Within ωB97M-V/SMD//B3LYP-D4, the first transition state in the aqueous cleavage of the Ti-N bond of TiF3-NH2 (a cluster model of the oxidised surface of a nitride of Ti) by HO2⁻ (keeping its O-O bond) (3 further explicit waters, etchant at 1 mol/L, a path on which the metal first binds the new group; at this point: Ti-O forms) is found to have a Ti-N WBO (bond to leaving group) of 0.34, an intrinsic atomic orbital partial charge on the central titanium atom of 1.50 e, a leaving N atom charge (IAO) of -0.79 e and a Wiberg bond order of the Ti–O bond being formed of 0.08.